## tetragonal YRh2B2C (space group I4/mmm)
r2SCAN+SOC results
density of states within about 0.2 eV of the Fermi level: 0.321 states/eV per atom

## orthorhombic Ti3Ga (space group Pmmn)
TM results
remark: doubtful: it includes the strain energy of another functional's geometry
formation energy: -0.37 eV per atom

## tetragonal AgTlI2 (space group I4/mcm), (100) surface, 4.1 Å thick layer
HSE06 hybrid DFT results
calculated band gap: 2.92 eV

## trigonal BaMgIn2Ga2 (space group P-3m1)
optB86b-vdW results
density of states within about 0.4 eV of the Fermi level: 0.499 states/eV per atom

## tetragonal Ti4AuIn3 (space group P4/mmm), (110) surface, 4.2 Å thick layer
r2SCAN meta-GGA results
surface energy: 1.41 J/m²

## hexagonal MgAg6Bi (space group P-6m2), gold dopant on a silver site (AuAg) (site 2 of 2), on 1 of 18 sublattice sites
HSE06 hybrid DFT results
substitution energy: -0.26 eV

## cubic TiIrZn2 (space group F-43m), (110) surface, 6.5 Å thick layer
r2SCAN meta-GGA results
remark: doubtful: the cell's symmetry or starting geometry may have kept it from a lower structure
density of states within about 0.2 eV of the Fermi level: 0.761 states/eV per atom

## Bi2Sb2STe5 (space group P2/m), sheet, 1 layer
rVV10 results
electron affinity: 4.67 eV

## rhombohedral Rh3Al4 (space group R-3m)
MACE-MPA-0 (machine-learned potential) results
elastic constant C44: 72.11 GPa
Poisson's ratio (Hill average): 0.279
longitudinal speed of sound in a polycrystal: 6.383 km/s
transverse speed of sound in a polycrystal: 3.536 km/s
elastic Debye temperature: 475.8 K

## hexagonal Co3Si (space group P63/mmc), niobium dopant on a cobalt site (NbCo), on 1 of 18 sublattice sites
r2SCAN meta-GGA results
lattice constant a: 4.961 Å
lattice constant c: 3.959 Å
mean distance from the doped site to its 12 nearest neighbours: 2.530 Å
change in volume per atom: 3.874 %

## cubic LuF3 (space group Pm-3m), neutral interstitial copper atom (Cu_i), 32-atom simulation cell
r2SCAN0 results
calculated gap between filled and empty levels: 2.584 eV
net spin moment of the cell: 1 μB
largest spin moment on one atom: 0.561 μB

## orthorhombic InTeS (space group Cmcm)
DFT-LDA results
density of states within about 0.2 eV of the Fermi level: 0.163 states/eV per atom

## Au2Al (space group Pnma), (100) surface, 6.8 Å film
GGA-PBEsol results
density of states within about 0.2 eV of the Fermi level: 0.398 states/eV per atom

## rhombohedral In2Al5P5As2 (space group R3m), neutral vacant arsenic site (VAs) (site 2 of 2), 42-atom cell, chemical potentials of the pure elements
r2SCAN meta-GGA results
formation energy: 4.60 eV

## monoclinic K2CaSnO4 (space group P2/m), neutral calcium antisite on the potassium site (CaK) (site 2 of 2), 32-atom cell, chemical potentials of the pure elements
GGA-PBEsol results
formation energy: -1.36 eV

## Ag3CuAl2 (space group P4mm), (110) surface, 8.6 Å film
r2SCAN meta-GGA results
work function: 4.38 eV

## cubic RhInBi (space group F-43m), (110) surface, 11.4 Å thick layer
GGA-PBEsol results
work function: 4.34 eV

## tetragonal RuCuAl3 (space group I4mm), (110) surface, 8.8 Å thick layer
HSE06 hybrid DFT results
remark: doubtful
density of states within about 0.2 eV of the Fermi level: 0.221 states/eV per atom

## Pd2AuAgSn4 (space group P2/m), neutral Au-on-Sn antisite (next to 1 Ag, 2 Au and 3 Pd), 32-atom cell
GGA-PBEsol results
density of states within about 0.4 eV of the Fermi level: 0.413 states/eV per atom

## tetragonal Fe2HfF8 (space group I-42m), (110) surface, 3.5 Å thick layer
HSE06 hybrid DFT results
remark: doubtful: the run may have ended in a false, metastable or unconverged electronic or spin state
electron affinity: 4.73 eV

## monoclinic ReO2F3 (space group P21/c), chlorine dopant on an oxygen site (ClO) (site 2 of 2), on 1 of 16 sublattice sites
mBEEF results
remark: doubtful: it includes the strain energy of another functional's geometry
substitution energy: 1.44 eV

## tetragonal Y2ScAs2 (space group P4/mbm), neutral arsenic self-interstitial (As_i), 30-atom simulation cell
DFT-LDA results
density of states within about 0.4 eV of the Fermi level: 0.650 states/eV per atom

## TaCoTe5 (space group Cmcm)
rVV10 results
remark: without LO-TO splitting
highest zone-center phonon frequency: 226 cm⁻¹

## rhombohedral Ba3Au (space group R-3m), (11-20) surface, 6.9 Å thick layer
GGA-PBEsol results
surface energy: 0.44 J/m²